Calculated properties

rSCAN gives ordered Y2Mg0.5Zn0.5 (P4/mmm, #123) a density of states N(E) averaged over approximately E_F ± 0.2 eV of 1.254 states/eV per atom.
HSE06 gives Al9 Ca1 Y2 (R-3m, #166) (remark: doubtful: it includes the strain energy of another functional's geometry) a heat of formation of -0.37 eV per atom.